amorphous HfO2 surface bearing 6.7 OH groups per nm², reaction HfCpCl3 → Hf(C5H5)Cl2* + Cl* (HfCpCl3 = trichloro(cyclopentadienyl)hafnium), cell footprint 1.19 nm², gas pressure set to 10 Pa / transition-state theory on rev-vdW-DF2//r²SCAN+rVV10 (remark: this method missed its lab check on sticking probabilities; one patch of a glass that a learned potential made; the product can fall back, so it assumes a further step that takes 1 s) / common logarithm of the net per-site reaction rate in s⁻¹ at 150 °C, competition from other reactions ignored: -3.0 / common logarithm of the net per-site reaction rate in s⁻¹ at 250 °C, competition from other reactions ignored: -2.5 / common logarithm of the net per-site reaction rate in s⁻¹ at 350 °C, competition from other reactions ignored: -2.7 / common logarithm of the net per-site reaction rate in s⁻¹ at 450 °C, competition from other reactions ignored: -4.4
bare Ru(0001) slab, reaction [C5H7O2]* + Ru(chd)(CO)3 → [C5H7O2]Ru(chd)(CO)2* + CO (Ru(chd)(CO)3 = tricarbonyl(1,3-cyclohexadiene)ruthenium) at a full inhibitor layer of acetylacetone (enol) (bound by Hacac → C5H7O2* + ½ H2; 2.5 per nm²), cell footprint 1.57 nm², gas pressure set to 10 Pa / transition-state theory on r²SCAN+rVV10 (remark: not checked against measurements; an unconfirmed saddle; with estimated vibrations) / common logarithm of the net per-site reaction rate in s⁻¹ at 150 °C, competition from other reactions ignored: -17.1 / common logarithm of the net per-site reaction rate in s⁻¹ at 250 °C, competition from other reactions ignored: -14.6 / common logarithm of the net per-site reaction rate in s⁻¹ at 350 °C, competition from other reactions ignored: -12.9
amorphous SiO2 with 4.1 OH per nm², reaction [C5H13O2Si]* + Ru(PhEt)(Et-chd) → [C5H13O2Si]Ru(PhEt)* + Et-chd (Ru(PhEt)(Et-chd) = (1-ethyl-1,4-cyclohexadiene)(ethylbenzene)ruthenium) at a full inhibitor layer of trimethoxy(propyl)silane (bound by Si(nPr)(OMe)3 + H* → SiC5H13O2* + CH4O; 2.8 per nm²), less one molecule per cell,, 1.45 nm² cell, gas at 10 Pa / transition-state theory on r²SCAN+rVV10 (remark: not checked against measurements; from a constrained structure, not a true saddle; one patch of a glass that a learned potential made; the constraint may raise the top; the products lie above the transition state; the separated products may be too high; the slab has a lower form; with estimated vibrations) / common logarithm of the net per-site reaction rate in s⁻¹ at 150 °C, competition from other reactions ignored: -28.4 / common logarithm of the net per-site reaction rate in s⁻¹ at 250 °C, competition from other reactions ignored: -23.4 / common logarithm of the net per-site reaction rate in s⁻¹ at 350 °C, competition from other reactions ignored: -20.0
bare W(110) slab, reaction Ru(EtCp)2 → C14H17Ru* + H* (by C-H scission; Ru(EtCp)2 = bis(ethylcyclopentadienyl)ruthenium) at a full inhibitor layer of trimethoxy(propyl)silane (bound by Si(nPr)(OMe)3 → SiC5H13O2* + CH2O* + ½ H2; 2.0 per nm²), less one molecule per cell,, cell footprint 1.48 nm², gas pressure set to 10 Pa / transition-state theory on optB88-vdW//r²SCAN+rVV10 (remark: not checked against measurements; the reference layer relaxed to a lower form; with estimated vibrations) / common logarithm of the net per-site reaction rate in s⁻¹ at 150 °C, competition from other reactions ignored: 4.2 / common logarithm of the net per-site reaction rate in s⁻¹ at 250 °C, competition from other reactions ignored: 4.1 / common logarithm of the net per-site reaction rate in s⁻¹ at 350 °C, competition from other reactions ignored: 4.1
amorphous Si3N4 surface with 4.3 NH2 nm⁻² and 4.3 NH nm⁻², reaction N-H* + Mo(NMe2)4 → N-Mo(NMe2)3* + HNMe2 (Mo(NMe2)4 = tetrakis(dimethylamido)molybdenum), cell footprint 1.16 nm², gas pressure set to 10 Pa / transition-state theory on rev-vdW-DF2//r²SCAN+rVV10 (remark: this method missed its lab check on sticking probabilities; a structure isn't fully relaxed; its edge-sharing tetrahedra may be unusually reactive; one patch of a glass that a learned potential made; the adsorbed and transition states count from slightly different forms of the surface; the slab has a lower form) / common logarithm of the net per-site reaction rate in s⁻¹ at 150 °C, competition from other reactions ignored: -3.1 / common logarithm of the net per-site reaction rate in s⁻¹ at 250 °C, competition from other reactions ignored: -3.0 / common logarithm of the net per-site reaction rate in s⁻¹ at 350 °C, competition from other reactions ignored: -3.0 / common logarithm of the net per-site reaction rate in s⁻¹ at 450 °C, competition from other reactions ignored: -2.9
bare Cu(111) slab, reaction HfCl4 → HfCl3* + Cl* at a full inhibitor layer of 1,2,4-triazole (bound by triazole → C2H2N3* + ½ H2; 5.4 per nm²), cell footprint 1.48 nm², gas pressure set to 10 Pa / transition-state theory on optB88-vdW//r²SCAN+rVV10 (remark: not checked against measurements; from a constrained structure, not a true saddle; the inhibitors move aside, over an unknown barrier; the product can fall back, so it assumes a further step that takes 1 s; with estimated vibrations) / common logarithm of the net per-site reaction rate in s⁻¹ at 150 °C, competition from other reactions ignored: 1.8 / common logarithm of the net per-site reaction rate in s⁻¹ at 250 °C, competition from other reactions ignored: 1.6 / common logarithm of the net per-site reaction rate in s⁻¹ at 350 °C, competition from other reactions ignored: 1.4